DFT results

crystal & space group & case & method & remark & result & expt. \\
\hline
GaInN$_4$Y$_2$ & Amm2 & - & r²SCAN & - & formation energy per atom -0.9 eV/atom & - \\
BInPSb & R3m & - & SevenNet-0 (machine-learned potential) & doubtful: it relaxed to a cell whose proportions differ from the given one's by over 8% & wavenumber of the lowest-lying optical phonon at the Brillouin zone centre (negative if imaginary) 21.24 cm⁻¹ & - \\
C$_2$NO$_3$Y$_6$ & C2/m & at 6 GPa & PBEsol & - & wavenumber of the lowest-lying optical phonon at the Brillouin zone centre (negative if imaginary) 152.9 cm⁻¹ & - \\
ZnTe & F-43m & at 4 GPa & LDA & - & calculated band gap 1.4 eV & ZnTe (zincblende, F-43m) at ambient pressure: band gap = 2.3 eV \\
BeMn$_2$O$_3$ & Imm2 & - & PET-OMat-S (machine-learned potential) & not the ground state & volume 11 Å³ per atom & - \\
In$_3$O$_6$Sc & P$\bar{6}$m2 & - & SCAN+rVV10 & - & calculated band gap 1.8 eV & - \\
AlAs$_4$NSb$_4$ & I$\bar{4}$ & +1% uniaxial strain along [110] & PET-OMAD-S (machine-learned potential) & doubtful: the cells may differ in a second way, such as a distortion that only some of them made, so their differences needn't come from the stated change & strain-induced change in total energy -0.008 meV/atom; uniaxial stress (tension positive) 0.182 GPa & - \\
ordered ZnS$_{0.5}$Te$_{0.5}$ & R3m & +3% biaxial strain in the (10-10) plane, other dimensions held & PBEsol & doubtful: the gap is so narrow that the bands may be crossed or inverted & calculated band gap 0.1 eV & unstrained ZnS0.5Te0.5 (alloy): band gap = 2.36 eV \\